Within r2SCAN, a Ga atom (bonded to 4 O; 3.48 Å from the defect) at an O vacancy holding one H (charge -1; as H on metal; the missing O was bonded to 1 In, 1 Ga and 2 Zn; nearest metals Zn at 1.7 Å, Ga at 2.0 Å, Zn at 2.3 Å, In at 2.5 Å and Zn at 3.2 Å) in amorphous InGaZnO4 of low density (4.75 g/cm³) (remark: not checked against measurements; a learned potential made the glass; it may ionize in a larger cell; metals trap two of the electrons, and in HSE06 such forms are almost never as stable as charge +1; without the cell's charged background, about 0.2 eV higher per unit of positive charge; with the core hole its sign may differ) is found to have a Ga 1s BE shift (initial state only) vs. mean Ga BE of the defect-free film of -0.22 eV and a ΔE_B(Ga 1s, initial state) with respect to the same site in the defect-free cell of -0.10 eV.
Within ωB97X-D3(BJ), gaseous Ti(NH2)(NMe2)2⁺ (singlet, cation of: amidobis(dimethylamido)titanium) is found to have a zero-point energy of 5.197 eV.